Calculated properties

With r2SCAN+rVV10, we obtain for antipolar orthorhombic (Pbca) ZrO2 with Si on 6.25% of the cation sites and uncompensated vacancies on 3.12% of the O sites (stress-free, one quasi-random Zr30Si2O62 cell) an effective coordination number around Si of 3.3, a mean bond length of silicon atoms of 1.760 Å, an effective coordination number around Zr of 6.6, a mean bond length of zirconium atoms of 2.143 Å, an effective coordination number around O of 3.2 and a mean bond length of oxygen atoms of 2.107 Å.

Calculations on monoclinic P21/c ZrO<sub>2</sub> doped with 18.8% Si on the cation sites (zero external stress, random alloy modelled by one Zr<sub>26</sub>Si<sub>6</sub>O<sub>64</sub> SQS) with r2SCAN+rVV10 (remark: the monoclinic phase is strongly distorted; a more distorted form of the stress-free monoclinic phase is lower) yield an effective coordination number around Si of 4.8, a mean bond length of silicon atoms of 1.744 Å, an effective coordination number around Zr of 6.2, a mean bond length of zirconium atoms of 2.117 Å, an effective coordination number around O of 2.6 and a mean bond length of oxygen atoms of 1.984 Å.

With r2SCAN+rVV10, we obtain for Si-doped tetragonal HfO<sub>2</sub> (P42/nmc) with 6.25% of the cation sites substituted (-3% biaxial strain relative to the polar phase's (111) plane, lowest-energy orientation for this phase, one Hf<sub>30</sub>Si<sub>2</sub>O<sub>64</sub> SQS cell) (remark: the tetragonal cell is distorted, and is tetragonal only on average) an effective coordination number around Si of 4.0, a mean bond length of silicon atoms of 1.667 Å, an effective coordination number around Hf of 6.5, a mean bond length of hafnium atoms of 2.117 Å, an effective coordination number around O of 3.0 and a mean bond length of oxygen atoms of 2.061 Å.

Calculations on Pca2₁ HfO<sub>2</sub> with Si on 3.12% and Ti on 3.12% of the cation sites (zero external stress, random alloy modelled by one Hf<sub>30</sub>SiTiO<sub>64</sub> SQS) with r2SCAN+rVV10 yield an effective coordination number around Si of 4.9, a mean bond length of silicon atoms of 1.787 Å, an effective coordination number around Hf of 6.6, a mean bond length of hafnium atoms of 2.122 Å, an effective coordination number around Ti of 5.8 and a mean bond length of titanium atoms of 1.998 Å.

Calculations on polar orthorhombic (Pca21) Hf<sub>0.5</sub>Zr<sub>0.5</sub>O<sub>2</sub> with Si on 6.25% of the cation sites (-1% biaxial strain relative to the polar phase's (111) plane, lowest-energy orientation for this phase, one Hf<sub>15</sub>Zr<sub>15</sub>Si<sub>2</sub>O<sub>64</sub> SQS cell) with r2SCAN+rVV10 yield an effective coordination number around Si of 5.3, a mean bond length of silicon atoms of 1.794 Å, an effective coordination number around Hf of 6.3, a mean bond length of hafnium atoms of 2.107 Å, an effective coordination number around Zr of 6.5 and a mean bond length of zirconium atoms of 2.129 Å.

Calculations on rutile TiO2 with 1 Si for Ti in 8 formula units ((101) film clamped to the lattice of MoO2, space group P1) with r2SCAN+rVV10 (remark: not checked against measurements) yield an effective number of nearest neighbors around Si of 5, a largest Si displacement magnitude u<sub>max</sub> from ideal positions of 0.33 Å and a largest O displacement magnitude u<sub>max</sub> from ideal positions of 0.27 Å.

With r2SCAN+rVV10, we obtain for non-polar orthorhombic (Pbcn) Hf0.5Zr0.5O2 with Si on 12.5% of the cation sites (stress-free, one quasi-random Hf14Zr14Si4O64 cell) an effective coordination number around Si of 5.5, a mean bond length of silicon atoms of 1.792 Å, an effective coordination number around Hf of 5.8, a mean bond length of hafnium atoms of 2.085 Å, an effective coordination number around Zr of 6.4 and a mean bond length of zirconium atoms of 2.134 Å.

With r2SCAN+rVV10, we obtain for Si:HfO<sub>2</sub> (monoclinic P21/c, 12.5% cation substitution, dopants clustered on adjacent sites) (fully relaxed Hf<sub>28</sub>Si<sub>4</sub>O<sub>64</sub> supercell) (remark: the monoclinic phase is strongly distorted) an effective coordination number around Si of 4.8, a mean bond length of silicon atoms of 1.746 Å, an effective coordination number around Hf of 6.4, a mean bond length of hafnium atoms of 2.111 Å, an effective coordination number around O of 2.9 and a mean bond length of oxygen atoms of 2.034 Å.

Calculations on Hf<sub>0.5</sub>Zr<sub>0.5</sub>O<sub>2</sub> (polar orthorhombic, Pca2_1) co-doped with Gd on 12.5% and Si on 6.25% of cation sites, with charge-compensating vacancies on 3.12% of the O sublattice (zero external stress, random alloy modelled by one Hf<sub>13</sub>Zr<sub>13</sub>Gd<sub>4</sub>Si<sub>2</sub>O<sub>62</sub> SQS) with r2SCAN+rVV10 (remark: a more distorted form of the stress-free polar phase is lower) yield an effective coordination number around Si of 4.3, a mean bond length of silicon atoms of 1.707 Å, an effective coordination number around O of 3.0 and a mean bond length of oxygen atoms of 2.080 Å.

Calculations on monoclinic P21/c ZrO<sub>2</sub> doped with 6.25% Si on the cation sites (+1% biaxial strain relative to the polar phase's (111) plane, lowest-energy orientation for this phase, one Zr<sub>30</sub>Si<sub>2</sub>O<sub>64</sub> SQS cell) with r2SCAN+rVV10 (remark: the monoclinic phase is strongly distorted) yield an effective coordination number around Si of 4.0, a mean bond length of silicon atoms of 1.665 Å, an effective coordination number around Zr of 6.0, a mean bond length of zirconium atoms of 2.126 Å, an effective coordination number around O of 2.8 and a mean bond length of oxygen atoms of 2.071 Å.

Calculations on tetragonal (P42/nmc) Hf<sub>0.5</sub>Zr<sub>0.5</sub>O<sub>2</sub> doped with Si on 6.25% of the cation sites, plus uncompensated vacancies on 1.56% of the O sites (zero external stress, random alloy modelled by one Hf<sub>15</sub>Zr<sub>15</sub>Si<sub>2</sub>O<sub>63</sub> SQS) with r2SCAN+rVV10 (remark: the tetragonal cell is distorted, and is tetragonal only on average) yield an effective coordination number around Si of 4.0, a mean bond length of silicon atoms of 1.672 Å, an effective coordination number around Hf of 6.4, a mean bond length of hafnium atoms of 2.127 Å, an effective coordination number around Zr of 6.4 and a mean bond length of zirconium atoms of 2.142 Å.

Calculations on Si-doped orthorhombic Pbcn HfO<sub>2</sub> with 3.12% of cation sites doped (zero external stress, random alloy modelled by one Hf<sub>31</sub>SiO<sub>64</sub> SQS) with r2SCAN+rVV10 yield an effective coordination number around Si of 5.8, a mean bond length of silicon atoms of 1.837 Å, an effective coordination number around Hf of 5.8, a mean bond length of hafnium atoms of 2.079 Å, an effective coordination number around O of 2.9 and a mean bond length of oxygen atoms of 2.065 Å.

With r2SCAN+rVV10, we obtain for polar orthorhombic (Pca21) ZrO2 with Si on 6.25% of the cation sites and Ce on 6.25% of the cation sites (stress-free, one quasi-random Zr28Si2Ce2O64 cell) an effective coordination number around Si of 4.7, a mean bond length of silicon atoms of 1.775 Å, an effective coordination number around Zr of 6.5, a mean bond length of zirconium atoms of 2.138 Å, an effective coordination number around Ce of 6.5 and a mean bond length of cerium atoms of 2.250 Å.

Calculations on Si-doped monoclinic HfO<sub>2</sub> (P21/c) with 3.12% of cation sites doped and uncompensated O vacancies on 3.12% of O sites (zero external stress, random alloy modelled by one Hf<sub>31</sub>SiO<sub>62</sub> SQS) with r2SCAN+rVV10 yield an effective coordination number around Si of 2.0, a mean bond length of silicon atoms of 1.748 Å, an effective coordination number around Hf of 6.6, a mean bond length of hafnium atoms of 2.120 Å, an effective coordination number around O of 3.4 and a mean bond length of oxygen atoms of 2.113 Å.

With r2SCAN+rVV10, we obtain for Si-alloyed anatase TiO<sub>2</sub> with 1 Si on the Ti sublattice per 8 formula units (epitaxial (001) film, +2% in-plane biaxial strain, P-42m symmetry) (remark: not checked against measurements) an effective number of nearest neighbors around Si of 5.9, a largest Si displacement magnitude u<sub>max</sub> from ideal positions of 0.00 Å and a largest O displacement magnitude u<sub>max</sub> from ideal positions of 0.16 Å.

With r2SCAN+rVV10, we obtain for Si-doped tetragonal ZrO<sub>2</sub> (P42/nmc) with 12.5% of the cation sites substituted (zero external stress, random alloy modelled by one Zr<sub>28</sub>Si<sub>4</sub>O<sub>64</sub> SQS) (remark: the tetragonal cell is distorted, and is tetragonal only on average) an effective coordination number around Si of 4.2, a mean bond length of silicon atoms of 1.684 Å, an effective coordination number around Zr of 6.4, a mean bond length of zirconium atoms of 2.132 Å, an effective coordination number around O of 2.7 and a mean bond length of oxygen atoms of 2.016 Å.

With r2SCAN+rVV10, we obtain for rutile TiO2 with 1 Si for Ti in 8 formula units ((101) film clamped to the lattice of SnO2, space group P1) (remark: not checked against measurements) an effective number of nearest neighbors around Si of 5, a largest Si displacement magnitude u<sub>max</sub> from ideal positions of 0.33 Å and a largest O displacement magnitude u<sub>max</sub> from ideal positions of 0.28 Å.

Calculations on Si-doped polar orthorhombic (Pca2_1) HfO<sub>2</sub> with Si on 3.12% of the cation sites and uncompensated vacancies on 1.56% of the O sites (zero external stress, random alloy modelled by one Hf<sub>31</sub>SiO<sub>63</sub> SQS) with r2SCAN+rVV10 yield an effective coordination number around Si of 5.4, a mean bond length of silicon atoms of 1.809 Å, an effective coordination number around Hf of 6.6, a mean bond length of hafnium atoms of 2.127 Å, an effective coordination number around O of 3.3 and a mean bond length of oxygen atoms of 2.107 Å.

Calculations on tetragonal (P42/nmc) HfO<sub>2</sub> doped with Si on 6.25% of the cation sites, plus uncompensated vacancies on 1.56% of the O sites (zero external stress, random alloy modelled by one Hf<sub>30</sub>Si<sub>2</sub>O<sub>63</sub> SQS) with r2SCAN+rVV10 (remark: the tetragonal cell is distorted, and is tetragonal only on average) yield an effective coordination number around Si of 4.0, a mean bond length of silicon atoms of 1.670 Å, an effective coordination number around Hf of 6.4, a mean bond length of hafnium atoms of 2.125 Å, an effective coordination number around O of 3.0 and a mean bond length of oxygen atoms of 2.065 Å.

With r2SCAN+rVV10, we obtain for polar orthorhombic (Pca21) ZrO<sub>2</sub> with Si on 6.25% of the cation sites (zero external stress, random alloy modelled by one Zr<sub>30</sub>Si<sub>2</sub>O<sub>64</sub> SQS) an effective coordination number around Si of 4.8, a mean bond length of silicon atoms of 1.736 Å, an effective coordination number around Zr of 6.4, a mean bond length of zirconium atoms of 2.131 Å, an effective coordination number around O of 3.0 and a mean bond length of oxygen atoms of 2.083 Å.

Calculations on a (101)-oriented TiO<sub>2</sub>/SiO<sub>2</sub> superlattice in the rutile structure (P21/c symmetry, alternating blocks of 2 and 1 cation planes, mechanically free) with r2SCAN+rVV10 (remark: not checked against measurements) yield an effective number of nearest neighbors around Si of 5.8, a largest Si displacement magnitude u<sub>max</sub> from ideal positions of 0.00 Å and a largest O displacement magnitude u<sub>max</sub> from ideal positions of 0.17 Å.